Formula & Symmetry & Method & Remark & Result \\
\hline
Rh10SnPb & C2/m & PBEsol & doubtful: it relaxed to a cell whose proportions differ from the given one's by over 8% & N(E) within ~0.4 eV of E_F 1.230 states/eV per atom; Hill shear modulus 99.95 GPa; VRH Young's modulus 263.4 GPa; Γ-point frequency of the computational cell's topmost phonon branch 232.1 cm^-1; ΔH_mix relative to Rh5Sn (Cmmm) and Rh5Pb (Cmmm) 2.108 meV per atom; ν_H 0.318 \\
B19 AuCd & Pmma & PBEsol & - & N(E) within ~0.4 eV of E_F 0.286 states/eV per atom; Γ-point frequency of the computational cell's topmost phonon branch 155.9 cm^-1 \\